First-principles data

Crystal	Case	Functional	Remark	Result
dissociation of adsorbed CCHNH into adsorbed CCHN and H on the Co/Si-terminated CoSi<sub>2</sub>(110) surface	-	harmonic transition-state theory on r2SCAN+rVV10//rev-vdW-DF2	the same calculation in rev-vdW-DF2 missed its lab check on barriers	log10 of the forward rate constant in s⁻¹ at 200 °C 1.1; log10 of the forward rate constant in s⁻¹ at 300 °C 3.3; log10 of the forward rate constant in s⁻¹ at 400 °C 4.8; 300 °C reverse rate constant per site at unit coverages, log10(k/s⁻¹) 3.8
reaction AlH3(N(CH3)3)* → AlH3* + N(CH3)3* on Al-terminated Al3Ti(110) precovered with 6.4 I per nm²	1.4 nm² cell	harmonic transition-state theory on optB88-vdW//rev-vdW-DF2	the same calculation in rev-vdW-DF2 missed its lab check on clean surfaces' barriers; an adsorbed state may be short-lived; the layer has a lower arrangement that the search missed; only an estimate, as no saddle converged; may be too fast, as any rise to the separated fragments isn't counted	log10 of the forward rate constant in s⁻¹ at 200 °C 4.9; log10 of the forward rate constant in s⁻¹ at 300 °C 6.6; log10 of the forward rate constant in s⁻¹ at 400 °C 7.8
the reaction HCOOH* → COOH* + H* on Rh(211) precovered with 1.7 hfac per nm²	1.78 nm² cell, hfac: hexafluoroacetylacetonate	harmonic transition-state theory on RPBE//rev-vdW-DF2	the layer has a lower arrangement that the search missed; the search may have missed a lower arrangement of the layer; the saddle is mainly another motion than the bond's breaking	log10 of the forward rate constant in s⁻¹ at 200 °C 6.6; log10 of the forward rate constant in s⁻¹ at 300 °C 7.7; log10 of the forward rate constant in s⁻¹ at 400 °C 8.5; 300 °C reverse rate constant per site at unit coverages, log10(k/s⁻¹) 1.6
the reaction CN* → C* + N* on Al-terminated D023-ZrAl3(110)	-	harmonic transition-state theory on RPBE//rev-vdW-DF2	-	log10 of the forward rate constant in s⁻¹ at 200 °C -5.3; log10 of the forward rate constant in s⁻¹ at 300 °C -2.2; log10 of the forward rate constant in s⁻¹ at 400 °C -0.1; 300 °C reverse rate constant per site at unit coverages, log10(k/s⁻¹) -2.6